Formula  System  Functional  Remark  Result
Pca2₁ ZrO2 with 6.25% La on cation sites and compensating vacancies on 1.56% of O sites, dopants filling adjacent cation planes perpendicular to the b axis in turn  mechanically free Zr30La2O63 cell, single-domain switching by way of Pbcm, oxygen traversing the cation layers  HSE06 on r2SCAN+rVV10 geometries  not checked against measurements  ferroelectric switching barrier 162.6 meV per formula unit
wz-GaN with a cation-site Sc concentration of 25%  (0001) film biaxially strained by +2%, one Ga36Sc12N48 SQS, P reversal in 48 f.u., lowest path found, path unconstrained  r2SCAN+rVV10  not checked against measurements  ferroelectric switching barrier 83.7 meV per formula unit
wz-AlN with a cation-site Sc concentration of 37.5%  unstressed, one Al30Sc18N48 SQS, uniform polarity inversion across the flat-layer hexagonal state  DFT (LDA)  not checked against measurements; probably an upper bound  ferroelectric switching barrier 29.3 meV per formula unit
ZrO2 (polar orthorhombic Pca2₁) doped with Mg on 6.25% of the cation sublattice and charge-balanced by vacancies on 3.12% of O sites  stress-free, one Zr30Mg2O62 SQS, most favourable unconstrained ferroelectric reversal path identified in a cell of 32 f.u.  r2SCAN+rVV10  not checked against measurements  ferroelectric switching barrier 9.5 meV per formula unit
Hf0.5Zr0.5O2 (polar orthorhombic Pca2₁) doped with Mg on 6.25% of the cation sublattice and charge-balanced by vacancies on 3.12% of O sites  unstressed, one Hf15Zr15Mg2O62 SQS, uniform polarization inversion, polar → tetragonal → reversed polar  DFT-r2SCAN  not checked against measurements; the tetragonal structure is distorted  ferroelectric switching barrier 34.2 meV per formula unit; end-point energy difference of the switching path (final minus initial) at fixed dopant arrangement 5.2 meV per formula unit; spontaneous polarisation along c, taken as half the switched charge 44.4 μC cm⁻²
polar Pca2₁ phase of ZrO2 with 6.25 cat.% Sc and 6.25 cat.% Ta  stress-free, one SQS (Zr28Sc2Ta2O64), homogeneous switching, polar layers become spacers and spacers become polar  DFT-r2SCAN  not checked against measurements; another path to the same state is lower  ferroelectric switching barrier 64.5 meV per formula unit
Hf0.5Zr0.5O2 (polar orthorhombic Pca2₁) doped with Sc on 6.25% of the cation sublattice and charge-balanced by vacancies on 1.56% of O sites  (111) film biaxially strained by +1%, one Hf15Zr15Sc2O63 SQS, P reversal in 32 f.u., lowest path found, path unconstrained  r2SCAN+rVV10  not checked against measurements  ferroelectric switching barrier 37.5 meV per formula unit
Pca2₁ HfO2 with Ce on 12.5% of cation sites, the dopants filling neighbouring cation planes one after another along a  mechanically free Hf28Ce4O64 cell, single-domain switching by way of Pbcm, oxygen traversing the cation layers  r2SCAN+rVV10  not checked against measurements  ferroelectric switching barrier 157.3 meV per formula unit; end-point energy difference of the switching path (final minus initial) at fixed dopant arrangement 0.0 meV per formula unit; spontaneous polarisation along c, taken as half the switched charge 68.7 μC cm⁻²